First-principles data

Sn₃TlRb₂F₉ [P31m, trigonal] was studied in GGA-PBEsol, where its formation energy equals -2.26 eV per atom.
BiMgK [P4/nmm, tetragonal] was studied in HSE, where its formation energy equals -0.18 eV per atom.
Na₃HO [R-3m, rhombohedral] was studied in rev-vdW-DF2, where its formation energy equals -0.87 eV per atom.
PbAgLu [P6₃mc, hexagonal] was studied in r²SCAN, where its formation energy equals -0.38 eV per atom.
Within r²SCAN, Zn₂PtNi [Pmmm, orthorhombic] is found to have a formation energy of -0.43 eV per atom.
Sc2HfZrSb2 [P-4m2] was studied in r²SCAN, where its formation energy equals -0.80 eV per atom.
Within r2SCAN+rVV10, MgCsHF₂ [P4/mmm, tetragonal] is found to have a formation energy of -2.44 eV per atom.
Within r2SCAN+D4, SbAsO4 [P21/m] is found to have a formation energy of -1.41 eV per atom.
Ru₂LaGe₂ [I4/mmm, tetragonal] was studied in r²SCAN, where its formation energy equals -0.74 eV per atom.
SrNaBr₃ [P6₃mc, hexagonal] was studied in GGA-PBEsol, where its formation energy equals -1.85 eV per atom.
Within r2SCAN+D4, ZrTe₂Br₅ [C2/m, monoclinic] is found to have a formation energy of -1.07 eV per atom.
Within r²SCAN, BeNa₂I₄ [P2₁, monoclinic] is found to have a formation energy of -1.09 eV per atom.